Calculated properties

- Sc3NbPt12 (P4/mmm): DFT-r2SCAN CIELAB lightness 82, a* -1, CIE b* 0.00, colour coordinate C* (CIELAB) 1
- hexagonal Ni₇Ga₂Ge₂ (No. 187): DFT-r2SCAN CIELAB lightness 76, a* 2, CIE b* 11, colour coordinate C* (CIELAB) 11
- Ba2Rh2Sb (C2/c): r²SCAN+rVV10 CIELAB lightness 76, a* -1, CIE b* 5, colour coordinate C* (CIELAB) 5
- Rh9IrZn2 (P4/mmm): DFT-r2SCAN CIELAB lightness 90, a* 1, CIE b* 4, colour coordinate C* (CIELAB) 4
- monoclinic Y₅ZrP₆ (No. 12): DFT-r2SCAN CIELAB lightness 68, a* 0.00, CIE b* 1, colour coordinate C* (CIELAB) 1
- rhombohedral Y₂Ga₃Al₃ (No. 166): DFT-r2SCAN CIELAB lightness 85, a* 0.00, CIE b* 0.00, colour coordinate C* (CIELAB) 0.00
- Sc4NiRh2Au (R-3m): DFT-r2SCAN CIELAB lightness 68, a* 11, CIE b* 11, colour coordinate C* (CIELAB) 16
- tetragonal Y₂Rh₄Zn₂B (No. 139): DFT-r2SCAN CIELAB lightness 77, a* 0.00, CIE b* -1, colour coordinate C* (CIELAB) 1